DFT results

Task: estimate the r2SCAN result for In₅Ga₅Bi intermetallic in #187.
Answer: density 7.08 g/cm³

Q: What does r2SCAN give for CrNi9Al2 in P4/mmm?
A: The colour CIELAB (L*) is 86, the colour CIELAB (a*) is 0.00, the colour CIELAB (b*) is 3 and the colour CIELAB (C*) is 3.

Task: estimate the r2SCAN+rVV10 result for K₂DySbTe₄ in #10.
Answer: electron density of states mass 0.31 m_e, effective density of conduction states at 300 K 4.4e+18 per cm³, distance to the next conduction band 0.63 eV, hole mass 0.88 m_e, hole density of states mass 2.2 m_e and effective density of valence states at 300 K 8.5e+19 per cm³

Task: estimate the r2SCAN+U result for the strontium uranium fluoride Sr₂UF₈ in #12.
Answer: electrons per atom (filled shells, U 6d) 1.1, band centre from the valence band top (filled shells, U 6d) -5.55 eV, electrons per atom (filled shells, U 5f) 2.6, band centre from the valence band top (filled shells, U 5f) -0.94 eV, electrons per atom (filled shells, F 2p) 5.6 and band centre from the valence band top (filled shells, F 2p) -4.09 eV

Task: estimate the r2SCAN result for IrZnGa₂ intermetallic in #63 (remark: metallic, and in good metals electrons carry most of the heat).
Answer: bulk over shear modulus 2.40, longitudinal sound speed 4.41 km/s, transverse sound speed 2.28 km/s, mean sound speed 2.56 km/s, Debye temperature 308 K and minimum lattice thermal conductivity 0.82 W/(m K)

Task: estimate the r2SCAN shifted to the HSE06 gap result for the tantalum oxide TaO₂ in #14.
Answer: calculated onset above band gap 0.45 eV, onset of direct absorption at 10 per μm 1.66 eV, direct absorption at 589 nm 35 per μm and efficiency of an ideal solar cell 0.5 μm thick by direct absorption 19.3 %

Task: estimate the r2SCAN result for YSc₂IO₈ in #65.
Answer: electrons per atom (filled shells, O 2p) 5.0 and band centre from the valence band top (filled shells, O 2p) -2.34 eV

Q: What does r2SCAN give for Ca2YPt in Amm2?
A: The permittivity at 633 nm (ε1) is -9.1 and the permittivity at 633 nm (ε2) is 10.

Task: estimate the r2SCAN result for Sc₅Ni₄Pt intermetallic in #123.
Answer: unscreened plasma energy of free electrons 6.24 eV, least unscreened plasma energy over polarisations 5.80 eV, lowest plasmon 13.00 eV, plasmonic quality −ε1/ε2 at 633 nm 0.28, sunlight absorbed by an opaque piece 39 % and daylight through a 10 nm film 50 %

Task: estimate the r2SCAN result for Zr2Pd3Zn in P4mm.
Answer: states at the Fermi level 0.49 per eV per atom

Task: estimate the r2SCAN result for La3PN5 in I4/mcm.
Answer: field gradient Vzz (P) -1.23 ×10²¹ V/m² and field gradient's asymmetry (P) 0.00

Task: estimate the r2SCAN+rVV10 result for the lithium barium tin telluride Li₂BaSnTe₄ in #121.
Answer: band centre from the valence band top (filled shells, Te 5s) -10.50 eV, electrons per atom (filled shells, Te 5p) 4.9 and band centre from the valence band top (filled shells, Te 5p) -1.81 eV

Q: What does r2SCAN give for TaV2B in Cmcm?
A: The states at the Fermi level per eV per atom of its element (Ta 5d) is 0.41, the states at the Fermi level per eV per atom of its element (V 3d) is 1.02 and the states at the Fermi level per eV per atom of its element (B 2p) is 0.10.

Q: What does r2SCAN+rVV10 give for BaCuScTeSe2 in Cmcm?
A: The nearest neighbours (Cu–Se) is 2.43 Å, the nearest neighbours (Cu–Te) is 2.59 Å, the nearest neighbours (Sc–Se) is 2.78 Å and the nearest neighbours (Ba–Se) is 3.29 Å.

Q: What does r2SCAN give for CaAuAl₄ intermetallic in #63?
A: The plasma frequency is 4.65 eV, the rms Fermi velocity is 7.77 ×10⁵ m/s, the resistivity times mean free path is 19.2 ×10⁻¹⁶ Ω m², the lowest plasma frequency is 3.13 eV, the highest plasma frequency is 5.64 eV and the resistivity times mean free path along best axis is 14.3 ×10⁻¹⁶ Ω m².

Task: estimate the r2SCAN+rVV10 result for the rubidium yttrium protactinium sulfide Rb₃Y₂PaS₆ in #12.
Answer: states at the Fermi level per eV per atom of its element (Y 4d) 0.97, states at the Fermi level per eV per atom of its element (Pa 6d) 0.65, states at the Fermi level per eV per atom of its element (Pa 5f) 2.32 and states at the Fermi level per eV per atom of its element (S 3p) 0.061

Task: estimate the r2SCAN result for Ba3Sr2InAl5 in P-6m2.
Answer: energy of formation -0.3 eV per atom

Q: What does r2SCAN give for the strontium calcium silicide SrCaSi in #62?
A: The electrons per atom (filled shells, Si 3p) is 4.4 and the band centre from the valence band top (filled shells, Si 3p) is -0.88 eV.

Task: estimate the r2SCAN+rVV10 result for Ba2ZnSb2 in Ibam.
Answer: mean electron mass 0.84 electron masses

Task: estimate the r2SCAN+U result for Ca2BiFeO6 in C2/m.
Answer: hole mass (at 4° from the normal to the bc plane) 0.72 m_e, hole mass (along b) 1.5 m_e and hole mass (at 4° from c) 1.5 m_e

Q: What does r2SCAN+rVV10 give for CdCl₂·2H₂O in #12?
A: The mean electron mass is 0.40 electron masses.

Task: estimate the r2SCAN shifted to the HSE06 gap result for BaCrTeO₆ in #5.
Answer: onset of direct absorption at 1 per μm 2.91 eV, calculated onset above band gap 0.02 eV, onset of direct absorption at 10 per μm 4.36 eV, direct absorption at 589 nm 0.00 per μm and efficiency of an ideal solar cell 0.5 μm thick by direct absorption 3.9 %

Task: estimate the r2SCAN+U result for the cerium niobium chloride CeNb₆Cl₁₈ in #148.
Answer: energy of formation -1.7 eV per atom

Task: estimate the r2SCAN+rVV10 result for PdP₄F₁₂ in #217.
Answer: calculated least direct gap 5.05 eV